Computed values

r2SCAN with spin–orbit coupling predicts that Ca$_2$GeS$_4$ in Ama2, #40 has a spin splitting of the valence band of 0.00 meV and a spin splitting of the conduction band of 0.00 meV. r2SCAN with spin–orbit coupling gives SrGeO$_3$ in C2/c, #15 a spin splitting of the valence band of 0.00 meV, a spin-splitting coefficient α$_{VB}$ of 0.00 eV Å, a spin splitting of the conduction band of 0.00 meV and a CB spin-splitting coefficient α of 0.00 eV Å. r2SCAN with spin–orbit coupling predicts that BaTiSi$_2$O$_7$ in C2, #5 has a spin splitting of the valence band of 3 meV and a spin splitting of the conduction band of 0.00 meV. r2SCAN with spin–orbit coupling gives C$_{20}$H$_{20}$Br$_4$I$_2$N$_4$ in P$\bar{1}$, #2 a spin splitting of the valence band of 0.00 meV, a spin-splitting coefficient α$_{VB}$ of 0.00 eV Å, a spin splitting of the conduction band of 0.00 meV and a CB spin-splitting coefficient α of 0.00 eV Å. r2SCAN with spin–orbit coupling predicts that SrCaSn in P2$_1$/m, #11 has a spin splitting of the valence band of 0.00 meV, a spin-splitting coefficient α$_{VB}$ of 0.00 eV Å, a spin splitting of the conduction band of 0.00 meV and a CB spin-splitting coefficient α of 0.00 eV Å. r2SCAN with spin–orbit coupling gives KBiSn$_2$Br$_8$ in P2/m, #10 a spin splitting of the valence band of 0.00 meV, a spin-splitting coefficient α$_{VB}$ of 0.00 eV Å, a spin splitting of the conduction band of 0.00 meV and a CB spin-splitting coefficient α of 0.00 eV Å. r2SCAN with spin–orbit coupling gives CsRb$_2$AlSb$_2$ in Ibam, #72 a spin splitting of the valence band of 0.00 meV, a spin-splitting coefficient α$_{VB}$ of 0.00 eV Å, a spin splitting of the conduction band of 0.00 meV and a CB spin-splitting coefficient α of 0.00 eV Å. r2SCAN with spin–orbit coupling gives Ge2SeS in Pmc21 a spin splitting of the valence band of 12 meV, a spin-splitting coefficient α$_{VB}$ of 0.14 eV Å, a spin splitting of the conduction band of 2 meV and a CB spin-splitting coefficient α of 0.05 eV Å. r2SCAN with spin–orbit coupling gives C18H16O6 in P-1 a spin splitting of the valence band of 0.00 meV, a spin-splitting coefficient α$_{VB}$ of 0.00 eV Å, a spin splitting of the conduction band of 0.00 meV and a CB spin-splitting coefficient α of 0.00 eV Å. r2SCAN with spin–orbit coupling gives FrGaH$_4$ in P4$_2$/nmc, #137 a spin splitting of the valence band of 0.00 meV, a spin-splitting coefficient α$_{VB}$ of 0.00 eV Å, a spin splitting of the conduction band of 0.00 meV and a CB spin-splitting coefficient α of 0.00 eV Å. r2SCAN with spin–orbit coupling gives Cs2VOF5 in I4mm a spin splitting of the valence band of 0.00 meV and a spin splitting of the conduction band of 0.00 meV. r2SCAN with spin–orbit coupling predicts that ordered Mg$_{0.5}$Cd$_{0.5}$Te in Pm, #6 has a spin splitting of the valence band of 0.00 meV, a spin-splitting coefficient α$_{VB}$ of 0.17 eV Å, a spin splitting of the conduction band of 0.00 meV and a CB spin-splitting coefficient α of 0.29 eV Å.